{"formula": "MgZn2S3(010) slab", "sg": "Cm, no. 8", "case": "17.2 Å thin film", "xc": "HSE06@PBE", "calculated lowest direct band-gap energy E_dir [eV]": 3.858}